{"formula": "orthorhombic Ni3Ir3Ga2", "sg": "Pmmm, no. 47", "xc": "DFT (r2SCAN)", "PDOS(EF) of nickel 3d orbitals per eV per atom of Ni": 0.78, "PDOS(EF) of iridium 5d orbitals per eV per atom of Ir": 0.59, "PDOS(EF) of gallium 4s orbitals per eV per atom of Ga": 0.020, "PDOS(EF) of gallium 4p orbitals per eV per atom of Ga": 0.074}
{"formula": "tetragonal KSn2Cl5", "sg": "I4/mcm, no. 140", "xc": "r²SCAN+rVV10", "occupied Cl 3p band center relative to the valence band maximum [eV]": -2.29}
{"formula": "hexagonal SrBi2O6", "sg": "P6_3/mcm, no. 193", "xc": "DFT (r2SCAN)", "average atomic basin volume of strontium from Bader analysis [Å^3]": 18.9, "average atomic basin volume of bismuth from Bader analysis [Å^3]": 12.8, "average atomic basin volume of oxygen from Bader analysis [Å^3]": 16.9}
{"formula": "tetragonal NaPuAsO", "sg": "P4/nmm, no. 129", "xc": "DFT (r2SCAN)", "Fermi-level DOS including spin-orbit effects [per eV per atom]": 0.53}